DFT results

formula & symmetry & system & functional & remark & result \\
\hline
Ac3BiS3 & R3c & (02-21) surface, another cut & r2SCAN+rVV10 & may be polar & surface energy 1.0 J/m² \\
WTe2 & C2/m & - & r2SCAN+rVV10 & - & net moment 0.0 μB per atom \\
TaMg2La2Sr2SbO12 & P21, #4 & ion: Mn4+ & r2SCAN+U, scaled to measurement & - & energy of Mn⁴⁺'s ²E line from r2SCAN+U 1.78 eV \\
Sc4Ba3O9 & R-3, #148 & - & HSE & - & calculated band gap 5.1 eV \\
NaB3As & P-3m1 & - & r²SCAN & - & shear modulus 38 GPa; Young's modulus 92 GPa \\
Cr2LiN3 & P-3m1, #164 & - & r²SCAN & - & volume 9 Å³ per atom \\
(112)-oriented AlRu4TiSi2 surface & P4/mmm, #123 & - & r²SCAN & - & surface energy 2.4 J/m² \\
CuLi2PO4 & Pmn21, #31 & - & r²SCAN & - & depth of the self-trapped hole's level 1.64 eV; hole self-trapping energy 0.77 eV \\
Sn2BaAs2 & R-3m, #166 & - & rev-vdW-DF2 & - & volume 30 Å³ per atom \\
Hg4GeS6 & Cc & - & r2SCAN+rVV10 & - & net moment 0.0 μB per atom \\
(311)-oriented Mg6GeO8 surface & Fm-3m, #225 & - & r²SCAN & may be polar & surface energy 2.2 J/m² \\
Ir4DyCsGe4 & P4/mmm, #123 & - & r²SCAN & - & mean surface energy of the equilibrium shape 0.67 J/m²; share of the equilibrium shape on its main form of face 55 %; flatness of the equilibrium shape 3.19; elongation of the equilibrium shape 1; sphericity of the equilibrium shape 0.76; formation energy of a 5 nm particle -0.441 eV per atom \\